Calculated properties

amorphous SiO2 with an areal OH density of 4.1 groups/nm², reaction O-H* + (O)2WF4* → (O)3WF3* + HF (later ligand exchange; following O-H* + WF6 → O-WF5* + HF and then O-H* + O-WF5* → (O)2WF4* + HF; the grafted W is bonded to two O of the surface), periodic surface cell, 1.45 nm² / r2SCAN+rVV10 (remark: one patch of a glass that a learned potential made) / transition-state interatomic distance of the H–F bond made in the reaction 0.95 angstrom / transition-state interatomic distance of the W–O bond made in the reaction 2.10 angstrom / d(O–H) at the TS (bond cleaved) 1.94 angstrom / d(W–F) at the TS (bond cleaved) 2.26 angstrom / lower-bound estimate of the transition structure's imaginary frequency 211 1/cm